When P(Se) in ZnSe is calculated with DD-RSH-CAM, the nearest-neighbor P-Zn distance (charge state +1) is 2.40 Å, the displacement of P from the lattice site in charge state +1 is 0.08 Å, the nearest-neighbor P-Zn distance (charge state 0) is 2.34 Å, the displacement of P from the lattice site in charge state 0 is 0.08 Å, the nearest-neighbor P-Zn distance (charge state -1) is 2.30 Å and the displacement of P from the lattice site in charge state -1 is 0.01 Å.